First-principles data

TASK run on threefold-coordinated Si atom with one dangling bond and three O neighbours, near the interface between SiO2 and Si(111), 4.8 Å from interface 2 on the amorphous SiO2 side (remark: one site in one model; one charge is only metastable; the same calculation in HSE06 missed its lab check) finished: Et − Ev (+1/0), Si = -0.33 eV, Et − Ev (0/-1), Si = 2.00 eV
DFT-HSE06 run on HfO2/SiO2/Si(110), Si dangling bond (backed by three Si, a centre of the Pb family) near the interface, distance from interface 1 0.9 Å, within Si, upper (110) face adjoining SiO2 (remark: one site in one model; this method failed its lab check) finished: Et − Ev (+1/0), Si = 0.32 eV, (+1/0) charge transition level below the CBM of Si = 0.81 eV, E(+1/0) − EV, with EV of amorphous SiO2 = 3.86 eV, EC − Et (+1/0, a-SiO2) = 3.61 eV, E(+1/0) − EV, with EV of amorphous HfO2 = 3.17 eV, EC − Et (+1/0, a-HfO2) = 2.38 eV
DFT-r2SCAN run on V_O–H complex near the Si(001)/HfO2 interface, 0.3 Å into the amorphous HfO2 from interface 1, the upper (001) face of Si against HfO2 (remark: one site in one model; a metastable level in HSE06; the same calculation in HSE06 missed its lab check) finished: Et − Ev (0/-1), Si = 0.39 eV
TASK run on near-interfacial nitrogen vacancy in the Si4O5N2/Si(001) system, d = 0.4 Å from interface 1 into a-Si4O5N2, local coordination 3 × Si (remark: one site in one model; the defect moves or rebonds away from this site; the same calculation in HSE06 missed its lab check) finished: Et − Ev (+1/0), Si = 0.60 eV
TASK run on O vacancy near the interface of Hf0.5Zr0.5O2/SiO2 on Si(001), 0.1 Å into the amorphous Hf0.5Zr0.5O2 from interface 3, the second interface of SiO2 with Hf0.5Zr0.5O2, at a site bonded to 1 Si + 1 Zr (remark: one site in one model; one charge is only metastable; the same calculation in HSE06 missed its lab check) finished: Et − Ev (+1/0), Si = -1.09 eV
TASK run on near-interfacial nitrogen vacancy in the Si3N4/Si(001) system, d = 2.1 Å from interface 1 into a-Si3N4, local coordination 3 × Si (remark: one site in one model; one charge is only metastable; the same calculation in HSE06 missed its lab check) finished: Et − Ev (0/-1), Si = 1.18 eV
DFT-r2SCAN run on twofold-coordinated N with a dangling bond (bonded to two Si) near the Si2N2O/Si(001) interface, 0.4 Å from interface 1 on the amorphous Si2N2O side (remark: one site in one model; one charge is only metastable; the defect moves or rebonds away from this site; a nearby site is lower; a lower state of another sort isn't counted; the same calculation in HSE06 missed its lab check) finished: Et − Ev (0/-1), Si = 1.33 eV
HISS run on H_i in the interfacial region of Al2O3 on Si(001), 7.9 Å into the Si from interface 2, the lower (001) face of Si against Al2O3, bonded to 2 Si at charge +1, bonded to 1 Si at charge -1 (remark: one site in one model; a metastable level in HSE06; the same calculation in HSE06 missed its lab check) finished: Et − Ev (+1/0), Si = 1.08 eV, Et − Ev (0/-1), Si = 1.02 eV